When Cr$_2$WO$_6$ (space group #60) is calculated with r2SCAN+U, the total magnetic moment per atom is 0.00 Bohr magnetons per atom.
We ran r²SCAN on PbCrO$_4$ (lead chromate) (space group #141) and found that its total magnetic moment per atom is 0.00 Bohr magnetons per atom.